vacuum-separated HfO₂ (100) slab containing 8 cation planes and constructed from the tetragonal structure (space group P42/nmc), indexed on a 3.6 × 3.6 × 5.2 Å cell, with 1 × (O replaced by 2 Cl) on each face per 37 Å² cell
functional: one-shot HSE06 on r2SCAN+rVV10 orbitals and geometries
remark: not checked against measurements
parent-crystal ΔE vs. bulk monoclinic (P21/c): 155.5 meV per cation

a free-standing (110) film of 3 cation layers cut from tetragonal (P42/nmc) Hf0.5Zr0.5O2, indexed on a 3.6 × 3.6 × 5.2 Å cell, Hf and Zr in alternate planes, bare
functional: HSE06 on r2SCAN+rVV10 geometries
remark: not checked against measurements
parent-crystal ΔE vs. bulk monoclinic (P21/c): 124.8 meV per cation

free-standing (111) slab of polar orthorhombic (Pca21) ZrO₂ with 5 cation layers, polar axis c, with 4 × (O added as a peroxide) on each face per 46 Å² cell
functional: PBEsol on r2SCAN+rVV10 geometries
remark: not checked against measurements
parent-crystal ΔE vs. bulk monoclinic (P21/c): 52.3 meV per cation
vacuum level difference between the polar faces (positive minus negative): -1.09 eV